Task: estimate the r2SCAN meta-GGA result for an O atom (bonded to 2 Ga and 1 Zn; 2.88 Å from the defect) at an O vacancy holding one H (charge +1; as H on metal; the missing O was bonded to 1 Ga and 2 Zn; nearest metals Zn at 2.1 Å, Ga at 2.2 Å, Zn at 2.5 Å, Zn at 3.3 Å and Ga at 3.8 Å) in low-density amorphous InGaZnO4 (5.53 g/cm³) (remark: such values missed their lab check; a learned potential made the glass; includes a lasting rearrangement of the glass).
Answer: nuclear quadrupole coupling constant C_Q of ¹⁷O 5.29 MHz and EFG tensor asymmetry 0.52

Task: estimate the r2SCAN+rVV10 result for a Pca2_1 Hf0.5Zr0.5O2 (101) slab in vacuum (8 cation layers) (polar axis c, Hf and Zr in alternate planes, 1×2 cell, with 1 × (F⁻ added on the positive face and O replaced by F on the negative face) per 74 Å² cell) (remark: not checked against measurements).
Answer: mean bond length of F bound to 1 cation (at the polarization's positive face) 1.92 Å, mean Bader charge of F bound to 1 cation (at the polarization's positive face) -0.71 e, average bond length of 2-fold coordinated O at the positive polar surface 1.99 Å, average Bader charge on O atoms bonded to 2 cations at the positively polarized surface -1.23 e, average bond length of 3-fold coordinated O at the positive polar surface 2.12 Å and average Bader charge on O atoms bonded to 3 cations at the positively polarized surface -1.31 e

Q: What does harmonic transition-state theory on r2SCAN+rVV10//rev-vdW-DF2 give for CHNH2(ads) → CHNH(ads) + H(ads) on the Co(0001) surface (remark: the same calculation in rev-vdW-DF2 missed its lab check on barriers)?
A: The log₁₀ of the forward rate constant kf (s⁻¹) at 200 °C is 4.2, the log₁₀ of the forward rate constant kf (s⁻¹) at 300 °C is 5.7, the log₁₀ of the forward rate constant kf (s⁻¹) at 400 °C is 6.8 and the lg(k_rev/s⁻¹) at 300 °C, site-normalised, unit coverages is -1.2.

Task: estimate the rev-vdW-DF2 result for multilayer WS2 with 5 layers in AbA-CaC-AbA-CaC-AbA registry (sites lettered from the bottom, anions in capitals) (remark: not checked against measurements).
Answer: vdW gap d_vdW between layers 1 and 2 from the bottom (atomic plane to atomic plane) 3.052 Å, vdW gap d_vdW between layers 2 and 3 from the bottom (atomic plane to atomic plane) 3.050 Å, vdW gap d_vdW between layers 3 and 4 from the bottom (atomic plane to atomic plane) 3.050 Å and vdW gap d_vdW between layers 4 and 5 from the bottom (atomic plane to atomic plane) 3.052 Å

Q: What does r2SCAN+rVV10 give for wurtzite Al0.75Sc0.25N with Ca on 8.33% of the cation sites and Hf on 8.33% of the cation sites (stress-free, one quasi-random Al28Sc12Hf4Ca4N48 cell)?
A: The ECN(Al) is 3.9, the average bond distance of Al to its bonded neighbors is 1.910 Å, the ECN(Hf) is 4.0, the average bond distance of Hf to its bonded neighbors is 2.050 Å, the ECN(Sc) is 4.0 and the average bond distance of Sc to its bonded neighbors is 2.094 Å.

Task: estimate the scalar-relativistic ωB97M-V result for the isolated neutral He–Ca diatomic system (lowest electronic state found, relative to the separate atoms) (remark: not checked against measurements).
Answer: interaction energy at a separation of 0.05 Å 8188.2 eV, interaction energy at a separation of 0.07 Å 5229.6 eV, interaction energy at a separation of 0.1 Å 3121.4 eV, interaction energy at a separation of 0.125 Å 2210.3 eV, interaction energy at a separation of 0.15 Å 1649.4 eV and interaction energy at a separation of 0.2 Å 1019.3 eV

Q: What does r2SCAN meta-GGA give for F_i at the ⟨c⟩ screw threading dislocation core in gallium nitride (P63mc, hexagonal) (Burgers vector [0001], line along [0001], lowest core structure found, one defect per 10.4 Å of line) (remark: this method missed its lab check in Si; the core shifts or is rebuilt, so it depends on the defects' spacing)?
A: The Eb to the dislocation (Eb > 0 attractive), EF − E_VBM = 1.02 eV is 3.05 eV and the Eb to the dislocation (Eb > 0 attractive), EF − E_VBM = 2.25 eV is 1.77 eV.

Task: estimate the DFT (PBEsol) result for GaN:Zn,Zr (16.7 and 16.7 cat%, respectively), layered hexagonal structure with the layers fixed flat (stress-free, one quasi-random Ga32Zn8Zr8N48 cell) (remark: not checked against measurements).
Answer: energy relative to the wurtzite-type (B4) structure 260.0 meV per formula unit